Simulation summary

Sr₃Mg₂ (101) surface (P4/mmm), d_slab = 12.3 Å; DFT-r2SCAN; work function Φ: 2.83 eV
Zr₃Ta₂AlC₂ (112̄0) surface (P3m1), d_slab = 7.9 Å; HISS; work function Φ: 3.18 eV